r2SCAN meta-GGA run on Ru (Fm-3m), under a constant hydrostatic pressure of 8 GPa, in tension along [111], other stresses relaxed, stress and strain counted from the hydrostatic state (remark: past the first instability in r2SCAN) finished: distance between the Ru-Ru neighbours that the load stretches most (at 5% tensile strain) = 2.738 Å, distance between the Ru-Ru neighbours that the load stretches most (at 7.5% tensile strain) = 2.780 Å, distance between the Ru-Ru neighbours that the load stretches most (at 10% tensile strain) = 2.823 Å, distance between the Ru-Ru neighbours that the load stretches most (at 12.5% tensile strain) = 2.867 Å, distance between the Ru-Ru neighbours that the load stretches most (at 15% tensile strain) = 2.911 Å, distance between the Ru-Ru neighbours that the load stretches most (at 17.5% tensile strain) = 2.955 Å